Simulation summary

We ran PBE on GdPt9 in R-3m and found that its ΔE_f is -0.41 eV per atom. When As8S14 in P-1 is calculated with r²SCAN+D4, the ΔE_f is -0.07 eV per atom. We ran r2SCAN on NaScHfO4 in Cmc21 and found that its ΔE_f is -3.34 eV per atom. We ran r²SCAN+D4 on NH2S3Cl4 in P1 and found that its ΔE_f is -0.20 eV per atom. We ran PBEsol on MnSnAs2 in Pna21 and found that its ΔE_f is 0.11 eV per atom. When FeTiRuO6 in P21 is calculated with r²SCAN+U, the ΔE_f is -2.01 eV per atom. We ran r²SCAN+rVV10 on BaCrAs in P4/nmm and found that its ΔE_f is -0.78 eV per atom. When Be3Al2P4 in I-42m is calculated with r2SCAN, the ΔE_f is -0.45 eV per atom. We ran r²SCAN+rVV10 on metaboric acid in Cmc21 and found that its ΔE_f is -1.95 eV per atom. As measured, HBO2 (phase not stated) has a formation enthalpy of -804.6 kJ/mol (298 K). When KMo2Br5F2 in C2 is calculated with r2SCAN, the ΔE_f is -1.44 eV per atom. We ran r2SCAN on Rb3LiSb4O12 in R3 and found that its ΔE_f is -1.74 eV per atom. When CaPb2TeO6 in C2/c is calculated with r2SCAN, the ΔE_f is -1.73 eV per atom.